- CuBr, two-dimensional crystal: revTPSS valence band maximum below the vacuum level 5.22 eV
- SnSe, two-dimensional crystal, -1% biaxial strain in its plane: WC valence band maximum below the vacuum level 4.19 eV